AgGaSe2 in P-4m2 / HSE / computed energy gap 0.9 eV [experiment: AgGaSe2 (chalcopyrite, I-42d): band gap = 1.8 eV (298 K, direct)]
TiPtO4 in I4_1md / r²SCAN+D3(BJ) / average volume per atom 11 A^3/atom
Cr6IrRh in Pm-3 / vdW-DF3-opt2 (remark: doubtful: it includes the strain energy of another functional's geometry) / mixing energy relative to Cr3Ir and Cr3Rh in the Pm-3n structure -0.736 meV/atom
SrAlGaS4 in I222 / HSE / computed energy gap 4.5 eV
CaGaAlS4 in C2/c, cobalt-on-gallium substitution, substituted fraction x = 1/6 / r²SCAN / net spin magnetization integrated over the cell 4 Bohr magnetons / maximum atom-resolved spin moment 2.574 Bohr magnetons
La3Pt4Ge2 in C2/m, neutral native germanium interstitial, 27-site supercell / r²SCAN / electronic density of states near the Fermi level (within about 0.4 eV) 0.512 states/eV per atom
FeTi2O5 in Cmcm, (001) surface, 20.0 Å film / HSE / maximum atom-resolved spin moment 3.546 Bohr magnetons
(110) Ti3Ru2Au surface in P4/mmm, t_film = 8.6 Å / vdW-DF2 / computed energy gap 0.0 eV
half-Heusler VRuSb in F-43m, (110) surface, 10.6 Å film / HSE / computed lowest direct band-gap energy E_dir 0.756 eV
TaAu5 in Amm2 / WC / electronic density of states near the Fermi level (within about 0.4 eV) 0.505 states/eV per atom
In2AlP2As in Cm, neutral indium on the aluminum site, 36-site supercell / GW (G0W0 from PBE) / computed widest gap in the density of states around EF 1.381 eV / computed occupied-unoccupied gap 1.381 eV
Yb3Pt4 in R-3 / GGA-PBEsol / electronic density of states near the Fermi level (within about 0.4 eV) 6.564 states/eV per atom
Y2Ni4AuAs3 in P-4m2, neutral yttrium on the nickel site (site 1 of 3), 30-atom supercell, elemental reference states / r²SCAN+rVV10 / defect formation enthalpy ΔHf 1.2 eV
BiTeS in C2/m, (001) surface, 11.3 Å film / r²SCAN / computed lowest direct band-gap energy E_dir 0.620 eV
InBi in P4/nmm, ruthenium-on-indium substitution, substituted fraction x = 1/16 / SOGGA (remark: doubtful: it includes the strain energy of another functional's geometry) / ΔE_sub 1.3 eV
TaCo6Al in P-6m2, neutral tantalum on the cobalt site (site 2 of 2), 24-atom supercell, elemental reference states / HSE (remark: doubtful: it includes the strain energy of another functional's geometry) / defect formation enthalpy ΔHf 1.4 eV
Hf5Se4 in I4/m, neutral Se vacancy, 27-atom cell, Hf-rich / GGA-PBEsol / defect formation enthalpy ΔHf 1.8 eV
NiAs-type MgTe, arsenic-on-tellurium substitution, substituted fraction x = 1/24 / r²SCAN+rVV10 / ΔE_sub 1.7 eV
CdZn2STe2 in P3m1 / PBEsol+D3(BJ) / effective mass of electrons 0.09 mₑ
Zn3In2Ge3N8 in Cmm2, neutral In vacancy (site 2 of 2), 32-atom cell / r²SCAN / avg. 1NN radial relaxation around the defect (+ outward, − inward) 0.048 Å / maximum host-atom displacement 0.130 Å
(10-10) PdNiIn3 surface in P-3m1, t_film = 15.4 Å / DFT-LDA / electronic density of states near the Fermi level (within about 0.2 eV) 0.409 states/eV per atom
(100) AlBP2 surface in Pmn2_1, t_film = 15.5 Å / r²SCAN / computed lowest direct band-gap energy E_dir 1.899 eV
Sc6Zr2Ag in P-62m / GGA-PBEsol / bulk modulus 72 GPa
BaCuSnSb in Cmcm / HSE (remark: doubtful: it includes the strain energy of another functional's geometry) / E_form -0.6 eV per atom